LiCuZn2 [P63/mmc] by DFT-PBEsol -> average volume per atom 14 Å3/atom
Sc2InN3 [P-3m1], -2.4% biaxial strain in the (0001) plane by PBE0 -> calculated E_g 2.6 eV
gray Se, -2.25% biaxial strain in the (10-10) plane by HSE06+D3 -> lowest Γ-point phonon frequency excluding acoustic modes (imaginary reported as negative) 88.66 1/cm
AsBiMg2Rb2 [P4mm, No. 99] by DFT-HSE06 -> electron effective mass 0.12 mₑ
AsGeRu2Y [I4mm, No. 107] by DFT-r2SCAN -> average volume per atom 18 Å3/atom
Al4Bi3Sb [P-43m, No. 215] by DFT-PBEsol -> average volume per atom 31 Å3/atom
SeZn [P3m1, No. 156] by DFT-HSE06 -> calculated direct band gap 2.452 eV; vs experiment: SeZn (zincblende, F-43m): band gap = 2.7 eV (298 K)
LaO3Tl [P63/mmc, No. 194] by r2SCANh -> average volume per atom 16 Å3/atom
AlInN4Sc2 [R-3m, No. 166] by PET-OMAD-S (machine-learned potential) -> elastic modulus C44 96.80 GPa, polycrystalline Poisson's ratio ν (Hill average) 0.261, longitudinal wave velocity of the polycrystalline aggregate 8.054 km/s, aggregate shear-wave velocity V_S 4.577 km/s, Debye temperature from elastic constants 685.6 K
Cu2NbS4Tl [Ama2, No. 40] by DFT-PBEsol -> formation energy from the elements -0.6 eV/atom
TiMo2B4 [Immm] by DFT (LDA) -> mean density of states in a window of roughly ±0.2 eV centred on E_F 0.358 states/eV per atom
La3NOS2 [C2/m] by DFT-PBEsol -> average volume per atom 22 Å3/atom
LuSe4Ta [P2/c, No. 13] by DFT-r2SCAN -> formation energy from the elements -1.2 eV/atom
Al4As4InSb [I-4m2, No. 119] by DFT-PBEsol -> elastic modulus C13 49.12 GPa, elastic modulus C33 92.89 GPa, elastic modulus C44 43.52 GPa, polycrystalline Poisson's ratio ν (Hill average) 0.276, calculated Vickers hardness (empirical relation) 5.115 GPa, longitudinal wave velocity of the polycrystalline aggregate 5.064 km/s
Fe3Co2Pd [P2/m] by DFT-r2SCAN (remark: doubtful: it relaxed to a cell whose proportions differ from the given one's by over 8%) -> magnetization M 2.2 μB/atom
Ca3GeO5 [P-43m] by DFT-r2SCAN -> formation energy from the elements -2.8 eV/atom
As3PSi2Zn2 [C2, No. 5], +2% biaxial strain in the (001) plane by DFT-PBEsol (remark: without LO-TO splitting) -> top zone-centre optical mode 429 1/cm
Ge6SSeTe4 [P3m1, No. 156] by r2SCAN+rVV10 (remark: without LO-TO splitting) -> top zone-centre optical mode 231 1/cm
RhSnSr [P4/nmm, No. 129], +3% uniaxial strain along [110] by DFT-PBEsol -> average volume per atom 25 Å3/atom
SnSiSe3 [R-3] by DFT (LDA) (remark: doubtful: the gap is so narrow that the bands may be crossed or inverted) -> calculated E_g 0.1 eV
SrSnF6 [P312] by WC -> formation energy from the elements -3.1 eV/atom
AuCaSbSr [F-43m, No. 216], -0.75% uniaxial strain along [100] by GW (G0W0 from HSE06) -> calculated E_g 0.7 eV
NaO2Sm [I41/amd, No. 141] by DFT-PBEsol -> mass per unit volume 5.973 g/cm^3, average nearest-neighbor distance 2.322 angstrom, length of lattice vector a 4.659 angstrom, length of lattice vector c 10.52 angstrom, average distance from the Sm site to its 6 nearest neighbors 2.338 angstrom; vs experiment: a = 4.697, c = 10.64 Å (tetragonal α-LiFeO2 structure)
Hf2Mo3Pt [R-3m, No. 166], on the lattice of Hf2Ta3Pt by DFT-r2SCAN (remark: without LO-TO splitting) -> top zone-centre optical mode 247 1/cm